Calculated properties

| compound | symmetry | system | method | remark | result |
|---|---|---|---|---|---|
| SrNbO2Se | P4/mmm | on the lattice of SrNbO2S | DFT-LDA | - | DOS near E_F (about ±0.2 eV) 0.261 states/eV per atom |
| ZrGeSi2O8 | C2, #5 | under biaxial strain of -4.5% in the (100) plane | GGA-PBEsol | doubtful | direction-averaged hole mass m_h (harmonic mean) 3.134 m_e |
| γ′-AlCu3 | - | - | r2SCAN meta-GGA | - | DOS near E_F (about ±0.2 eV) 0.317 states/eV per atom |
| In2BN2As | Imm2, #44 | - | GGA-PBEsol | - | DOS near E_F (about ±0.2 eV) 0.025 states/eV per atom |
| Ti2ZrTaSi4 | Pm, #6 | - | GGA-PBEsol | - | DOS near E_F (about ±0.2 eV) 0.449 states/eV per atom |
| ScPb2TaO6 | Amm2 | -2% biaxial strain in the (001) plane | r2SCAN meta-GGA | - | calculated minimum direct band gap 3.373 eV |
| Nb2Ta2Si3Ge | Pm, #6 | under biaxial strain of +0.75% in the (001) plane | PBEsol+SOC | - | DOS near E_F (about ±0.2 eV) 0.419 states/eV per atom |
| Sn2GeSiO8 | Pmmm, #47 | - | rSCAN | doubtful: it includes the strain energy of another functional's geometry | formation energy -2.0 eV/atom |
| NiPtSi2 | Pmn21, #31 | uniaxial strain ε = +3% along [010] | r2SCAN meta-GGA | - | DOS near E_F (about ±0.2 eV) 0.270 states/eV per atom |
| BeLiSb | P63/mmc, #194 | - | PET-MAD-S 1.6 (machine-learned potential) | - | single-crystal elastic constant C44 10.40 GPa; ν (Hill average) 0.241; longitudinal wave velocity of the polycrystalline aggregate 4.410 km s⁻¹; shear sound speed (polycrystalline) 2.576 km s⁻¹; Debye temperature derived from elastic moduli 314.9 K |
| SnGe3TeSe3 | Pm, #6 | under biaxial strain of +2.4% in the (001) plane | rVV10 | - | volume 28 A^3/atom |
| yavapaiite-type MoBaP2O8 | - | under biaxial strain of +1.6% in the (001) plane | r2SCAN+rVV10 | - | magnetic moment 0.2 μB per atom |
| GeSi3O8 | P2/m, #10 | uniaxial strain ε = -3.6% along [100] | rev-vdW-DF2 | - | strain energy per atom 9.741 meV per atom; longitudinal stress in uniaxial tension (+) or compression (−) -10.22 GPa |
| Sr2SiCO6 | R32, #155 | +3% equibiaxial strain in (0001), other strain components zero | PET-OMat-S (machine-learned potential) | - | strain energy per atom 13.36 meV per atom; direction-averaged in-plane stress σ_ip (positive for tension) 4.175 GPa |
| RhAl3N | Pm-3m, #221 | - | DFT-LDA | - | ν (Hill average) 0.362; longitudinal wave velocity of the polycrystalline aggregate 6.872 km s⁻¹; shear sound speed (polycrystalline) 3.194 km s⁻¹; Debye temperature derived from elastic moduli 470.1 K |
| SnGe | P63/mmc, #194 | - | r2SCAN meta-GGA | - | DOS near E_F (about ±0.2 eV) 0.500 states/eV per atom; ⟨v_F⟩ 10.13 10⁵ m/s |
| Hg4K3CsSb4 | P2/m, #10 | - | GGA-PBE | - | a-axis lattice constant 8.512 Å; cell length b 4.913 Å; unit-cell edge length c 10.91 Å; crystal density 5.605 g/cm³; average nearest-neighbor distance 3.177 Å; lattice angle β of the conventional cell 90.22 deg |
| Bi2FeAlO6 | R3 | +2% uniaxial strain along [0001] | LDA+U | - | direction-averaged hole mass m_h (harmonic mean) 2.073 m_e; largest single-site spin moment (m_max) 4.191 Bohr magnetons |
| 2H-SiC | P63mc | - | PW91 | - | ΔE relative to P3m1 4.03 meV per atom |
| WNbO4 | Pmn21, #31 | - | GGA-PBE | - | a-axis lattice constant 2.799 Å; cell length b 10.00 Å; unit-cell edge length c 4.991 Å; crystal density 8.100 g/cm³; average nearest-neighbor distance 2.000 Å |
| titanium monosilicide (TiSi) | Cmmm, #65 | under biaxial strain of +3% in the (001) plane | r2SCAN meta-GGA | - | lowest Γ-point phonon frequency excluding acoustic modes (imaginary reported as negative) 137.2 cm⁻¹ |
| MoZrS4 | P-6m2, #187 | - | DFT-LDA | doubtful | DOS near E_F (about ±0.2 eV) 0.190 states/eV per atom |
| Mo3WS8 | Imm2, #44 | under biaxial strain of -1% in the (010) plane | MACE-MPA-0+D3(BJ) (machine-learned potential) | - | strain energy per atom 4.141 meV per atom; direction-averaged in-plane stress σ_ip (positive for tension) -3.795 GPa |
| K2TaNbO6 | Pm | -1.5% biaxial strain in the (001) plane | GGA-PBEsol | - | strain energy per atom 6.488 meV per atom; direction-averaged in-plane stress σ_ip (positive for tension) -5.202 GPa |